Calculated properties

1. Zr dopant at the fcc-Cu Σ7(111) twist GB, one solute per 1.16 nm² of boundary area: RPBE (remark: the same calculation in r2SCAN missed its lab check) impurity segregation energy from substitutional solution in bulk copper, energetically most favourable site (negative if bound) -0.47 eV
2. Pb at the coincidence interface of Cu(111) with N-terminated TiN(111), substituting on the most compressed Cu site, one solute atom per 0.66 nm², matched at 4:3 surface cells, rotated by 30°, TiN strained by -2.4% and -2.4%: r²SCAN (remark: not checked against measurements; an idealized interface, with no sites tried inside the TiN) E_seg relative to a substitutional site in bulk Cu (negative if bound) 0.68 eV
3. As segregant at the coincidence interface between Cu(111) and β-Si3N4(0001), one impurity atom per 0.50 nm², near-coincidence match of 9:1 surface cells, in-plane rotation 0°, misfit accommodated by straining Si3N4 -0.3% and -0.3%: PBEsol (remark: not checked against measurements; an idealized interface, with no sites tried inside the Si3N4) impurity segregation energy from substitutional solution in bulk copper, energetically most favourable site (negative if bound) -0.50 eV